Calculated properties

1. Eu2C3O9 [C2, no. 5]: r²SCAN Nv at 300 K 2.6e+20 cm^-3, separation of the two highest valence bands in the VBM spin channel 0.02 eV, E_VBM − E_VBM(opposite spin) 0.42 eV
2. Al2Mg3 [P4_132, no. 213]: r²SCAN electronic DOS at the Fermi energy 0.33 per eV per atom
3. PtCo2 [Cm, no. 8]: r²SCAN volume 12.5 Å³ per atom
4. BeRbCsBr4 [P2_1/m, no. 11]: r²SCAN+rVV10 me* (DOS) 0.34 m_e, 300 K effective density of conduction-band states NC 5.1e+18 cm^-3, splitting between the lowest and second-lowest conduction bands 1.00 eV, effective mass of holes 1.8 m_e, density of states effective mass of holes 5.4 m_e, Nv at 300 K 3.1e+20 cm^-3
5. AgAsS2 [C2/c, no. 15]: HSE06 theoretical band gap Eg 1.41 eV [lab value: AgAsS2 (phase not stated): band gap = 2.08 eV (295 K, indirect, polarization perpendicular to crystal axis, indirect absorption edge)]
6. CrRbCs2H6 [Fm-3m, no. 225]: r²SCAN absolute value of the nuclear quadrupole coupling constant of rubidium 0.028 MHz, position of the highest-frequency peak in the rubidium NQR spectrum 0.014 MHz, Vzz at the Cr nucleus 0.00 ×10²¹ V/m², Vzz at the H nucleus 0.70 ×10²¹ V/m², hydrogen electric field gradient (EFG) asymmetry parameter 0.00, absolute value of the nuclear quadrupole coupling constant of hydrogen 0.048 MHz
7. AgCoCrF6 [P-31c]: HSE06 max abs(m) in Co atomic spheres 2.66 μB, max abs(m) in Cr atomic spheres 2.44 μB
8. In4I3Cl2 [C2/m, no. 12]: r²SCAN+rVV10 NN In–Cl separation 2.74 Å, NN In–I separation 3.20 Å
9. MoTi3B4 [Pm, no. 6]: r²SCAN (remark: metallic, and in good metals electrons carry most of the heat) K/G 1.19, speed of sound (longitudinal) 9.57 km/s, transverse elastic wave velocity vt 6.03 km/s, vm 6.64 km/s, Debye temperature θD 905 K, minimal lattice thermal conductivity (k_min) 2.5 W/(m·K)
10. Pt6Rh5Ru [Immm, no. 71]: r²SCAN N(EF) with SOC 1.34 per eV per atom, E_coh with spin-orbit coupling 5.29 eV/atom
11. Au5SrSi2 [Immm, no. 71]: r²SCAN per-atom electron population of the occupied Au(5d) states 9.7, normalized first moment of the occupied Au 5d projected density of states about EF -4.93 eV, per-atom electron population of the occupied Si(3p) states 3.3, normalized first moment of the occupied Si 3p projected density of states about EF -3.91 eV
12. Bi2Zr4AsP [P-3m1, no. 164]: r²SCAN per-atom electron population of the occupied As(4s) states 1.5, normalized first moment of the occupied As 4s projected density of states about EF -11.91 eV, per-atom electron population of the occupied As(4p) states 3.7, normalized first moment of the occupied As 4p projected density of states about EF -4.04 eV, per-atom electron population of the occupied P(3p) states 3.7, normalized first moment of the occupied P 3p projected density of states about EF -4.05 eV
13. Cu4MgAs2 [P4_2/mnm, no. 136]: HSE06 theoretical band gap Eg 0.00 eV
14. SnInBa [P3m1, no. 156]: r²SCAN lightness (L*) 69, CIELAB a* 6, b* -4, CIELAB chroma C* 7
15. Ir2NiV3 [Cmmm, no. 65]: r²SCAN lightness (L*) 84, CIELAB a* -1, b* 0.00, CIELAB chroma C* 1
16. CdH2Cl2 [C2/m, no. 12]: r²SCAN+rVV10 density of states effective mass of holes 13 m_e, Nv at 300 K 1.2e+21 cm^-3, VB1–VB2 splitting 0.00 eV